compound; symmetry; theory; result
BaMoTeO5F2; P2_1/c; AMSET (on r2SCAN's bands); "electron mobility (μ_e) in the PD 1.1 cm2/V·s; photodiode hole mobility μ_h 3.2 cm2/V·s"
NiTeO4; P2_1/c; r2SCAN+U; "crystallographic density D_x 6.29 g/cc; signed distance to the hull of all other phases (positive above) -55 meV/atom"
TaMo2B2; P4/mbm; r2SCAN, from the Fermi surface; mean intraband plasma frequency 5.04 eV
InSbSe4; P2/m; r2SCAN+rVV10; "crystallographic density D_x 5.88 g/cc; signed distance to the hull of all other phases (positive above) 67 meV/atom; atomisation energy per atom 3.05 eV/atom; DOS at E_F 0.10 per eV per atom"